Calculated properties

formula, space group, theory, electronic DOS at the Fermi energy [per eV per atom]
Rb5Ce2Br12, C2/m, r2SCAN+U, 0.48
Pd2PtAl, I4/mcm, r²SCAN, 0.56
Al3Sr, P63/mmc, r²SCAN, 0.42
LiC6, P6/mmm, r²SCAN, 0.16